Computed values

## Cd1 I4 Li2 in #121
r2SCAN+rVV10 results
mean electron mass: 0.40 m_e

## O3 Te1 in #167, +1.6% uniaxial strain along [0001], other dimensions held
DFT-r2SCAN results
theoretical smallest direct gap: 1.772 eV

## O1 Ti1 in #189
DFT-r2SCAN results
density of states within about 0.2 eV of the Fermi level: 0.109 states/eV per atom
Drude plasma energy (mean over directions): 1.913 eV
Drude plasma energy (in the basal plane): 1.911 eV
Drude plasma energy (along c): 1.918 eV
resistivity times mean free path, ρλ (mean over directions): 54.97 10⁻¹⁶ Ω m²
resistivity times mean free path, ρλ (in the basal plane): 53.23 10⁻¹⁶ Ω m²

## Au2ZrP2 in P-3m1
OFR2 results
density of states within about 0.2 eV of the Fermi level: 0.142 states/eV per atom

## Hg3 Pb1 Se3 Te1 in #8
evGW0@r2SCAN results
theoretical band gap: 1.52 eV

## Ca1 In1 Mg1 Zn2 in #119
DFT-HSE06 results
volume: 22.8 Å³/atom

## In3Ga5Se5S3 in P3m1
MGGAC results
mean electron mass: 0.85 m_e

## W3Li2 in I4/mmm
HISS results
density of states within about 0.4 eV of the Fermi level: 0.578 states/eV per atom